{"formula": "Ga4Al3N7", "sg": "R3m", "xc": "r2SCAN", "computed band gap [eV]": 2.75}
{"formula": "SrCaMgS3", "sg": "C2/c", "xc": "PBEsol", "volume [Å³/atom]": 22.2}
{"formula": "SrAg2Ga", "sg": "R-3m", "case": "-0.8% uniaxial strain along [1-100]", "xc": "r2SCAN+D3(BJ)-ATM", "volume [Å³/atom]": 23.9}
{"formula": "Hf3NbN4", "sg": "Pmm2", "xc": "AM05", "remark": "doubtful: it includes the strain energy of another functional's geometry", "formation energy [eV/atom]": -1.39}
{"formula": "NiAuSn", "sg": "I4/mmm", "case": "under uniaxial strain of +0.75% in the [100] direction", "xc": "r2SCAN", "density of states within about 0.2 eV of the Fermi level [states/eV per atom]": 0.643, "energy relative to the unstrained cell [meV/atom]": 0.335, "uniaxial stress, positive in tension [GPa]": 0.757}
{"formula": "In5AsSb4", "sg": "I-4", "xc": "optPBE-vdW", "formation energy [eV/atom]": -0.12}
{"formula": "ZrGe", "sg": "Cmcm", "case": "+3% equibiaxial strain in (001)", "xc": "OFR2", "volume [Å³/atom]": 19.1}
{"formula": "CuCdScS3", "sg": "Cm", "xc": "PBEsol", "bulk modulus [GPa]": 72}
{"formula": "Al2Ge2Se3S", "sg": "Fmm2", "xc": "HSE06", "computed band gap [eV]": 0.00}
{"formula": "zinc-blende InN", "case": "under uniaxial strain of +2% in the [110] direction, other dimensions fixed", "xc": "HSEsol", "computed band gap [eV]": 0.30, "measured": "unstrained InN (zincblende, F-43m): band gap = 0.61 eV (direct)"}
{"formula": "NaMoAl2F6", "sg": "Fm-3m", "case": "lattice fixed to that of NaMoTl2F6", "xc": "PBEsol+DMFT", "largest lasting moment of a d shell in the paramagnet [μB]": 2.853, "largest instantaneous moment of a d shell [μB]": 2.950}
{"formula": "CsRb2Au3Sb2", "sg": "R-3m", "xc": "SCAN", "remark": "doubtful", "mean electron effective mass [m_e]": 0.35}
{"formula": "AuSn2In", "sg": "I4/mmm", "xc": "mBEEF", "density of states within about 0.2 eV of the Fermi level [states/eV per atom]": 0.380}
{"formula": "Co2AlSi", "sg": "Fm-3m", "xc": "PBEsol", "bulk modulus [GPa]": 221}
{"formula": "Ga3AlP2Sb2", "sg": "R3m", "case": "lattice fixed to that of Ga3AlP2As2", "xc": "rev-vdW-DF2", "density of states within about 0.2 eV of the Fermi level [states/eV per atom]": 0.056}
{"formula": "AuNi2Sn", "sg": "P4/mmm", "xc": "PBEsol", "elastic constant C13 [GPa]": 158.5, "elastic constant C33 [GPa]": 197.0, "elastic constant C44 [GPa]": 82.53, "Drude plasma energy (mean over directions) [eV]": 4.419, "Drude plasma energy (in the basal plane) [eV]": 4.700, "Drude plasma energy (along c) [eV]": 3.796}